ordered Hf₀.₅Zr₀.₅O₂ in P1̄, Ag interstitial, atomically ordered alloy; DD-RSH-CAM (remark: this charge state isn't settled); nearest-neighbour Ag–O distance, charge state -2: 2.15 Å; nearest-neighbour Ag–O distance, charge state -3: 2.19 Å
cubic La₂O₃ in Ia3̄, Ag interstitial; HSE06 (remark: this charge state isn't settled); nearest-neighbour Ag–O distance, charge state -2: 2.79 Å